According to r²SCAN, BiRuO5 in P1 has a net magnetization of 0.0 μB per atom. According to r2SCAN+rVV10, Sr5Sb2O2 in Ima2, #46 has a net magnetization of 0.0 μB per atom. According to r²SCAN, TiRu3O8 in Immm (remark: the magnetic order is undecided) has a net magnetization of 0.0 μB per atom. At the GGA-PBEsol level, Sc5SiTe5 in C2/m, #12 shows a net magnetization of 0.0 μB per atom. At the r²SCAN level, Fe5Ga3 in Cmmm, #65 shows a net magnetization of 1.6 μB per atom. According to r2SCAN+D4, As2TeSe6 in C2/m, #12 has a net magnetization of 0.0 μB per atom. At the r²SCAN level, CeTi4N6 in Cmcm, #63 shows a net magnetization of 0.0 μB per atom. According to r²SCAN, Ta11RuSi24 in C2, #5 has a net magnetization of 0.0 μB per atom. At the HSE level, GeSi53 in F-43m, #216 shows a net magnetization of 0.0 μB per atom. At the r²SCAN level, Zr2CTe in P63/mmc, #194 shows a net magnetization of 0.0 μB per atom. According to r2SCAN+rVV10, MgCd2Te3 in I-4m2, #119 has a net magnetization of 0.0 μB per atom. According to r2SCAN+rVV10, orthorhombic PdS2 in Pbca, #61 has a net magnetization of 0.0 μB per atom. At the r²SCAN level, Rb24La7VSb16O48 in P-3m1, #164 (remark: the magnetic order is undecided) shows a net magnetization of 0.0 μB per atom. At the r2SCAN0 level, Ca23MgHf4O32 in Cmmm, #65 shows a net magnetization of 0.0 μB per atom. At the r²SCAN level, HgMoTe2 in R3m shows a net magnetization of 0.0 μB per atom. According to r2SCAN+D4, Sb24BAs7S48 in Cm, #8 has a net magnetization of 0.0 μB per atom.